First-principles data

ZrPd2Sb in P63/mmc by r2SCAN+D3(BJ)-ATM => density of electronic states g(E) within roughly 0.4 eV on either side of the Fermi level 0.512 states/eV per atom
Mn3Ge2 in R-3m by r²SCAN => density of electronic states g(E) within roughly 0.4 eV on either side of the Fermi level 0.585 states/eV per atom, spin polarization around the Fermi energy -37.20 %, largest local spin magnetic moment μ_spin 2.811 Bohr magnetons
Hf5Pt3 in I4/mcm, neutral v(Hf) (15-fold site), supercell of 32 atoms by PBEsol => density of electronic states g(E) within roughly 0.4 eV on either side of the Fermi level 0.986 states/eV per atom
MgLaSb2 in P4/nmm, neutral Mg(Sb) (8-fold site), supercell of 32 atoms by r²SCAN => density of electronic states g(E) within roughly 0.4 eV on either side of the Fermi level 0.481 states/eV per atom
Sc2Rh5B2Si in P4/mbm, C(B), 1-in-8 replacement by r²SCAN => density of electronic states g(E) within roughly 0.4 eV on either side of the Fermi level 0.257 states/eV per atom
RuFeSi in Cmcm, Co substituting for Fe, 8.33% Co by PBEsol => density of electronic states g(E) within roughly 0.4 eV on either side of the Fermi level 0.911 states/eV per atom, spin polarization around the Fermi energy -20.37 %, M_tot per cell 23.05 Bohr magnetons, largest local spin magnetic moment μ_spin 1.838 Bohr magnetons
Sc6ZnBi2 in P-62m, neutral Zn(Bi), supercell of 27 atoms by mBEEF => density of electronic states g(E) within roughly 0.4 eV on either side of the Fermi level 1.255 states/eV per atom
Sc3IrGa3 in C2/m, neutral v(Ga) (next to 1 Ga, 1 Ir and 7 Sc), supercell of 42 atoms by r²SCAN => density of electronic states g(E) within roughly 0.4 eV on either side of the Fermi level 0.630 states/eV per atom